Calculated properties

Within harmonic transition-state theory on r2SCAN+rVV10//rev-vdW-DF2, the loss of one H atom from adsorbed CH₃CH(CH₃)OH to the Mo(110) surface, leaving CH₃CH(CH₃)O* and H*, at a C₆H₆ precoverage of 1.7 per nm² (1.75 nm² surface supercell) (remark: the same calculation in rev-vdW-DF2 missed its lab check on clean surfaces' barriers; any barrier to entering the layer is left out; may be too fast, as any rise to the separated fragments isn't counted) is found to have a log10 of the reaction probability per collision from the gas (300 °C, if the layer doesn't block it) of 0.0.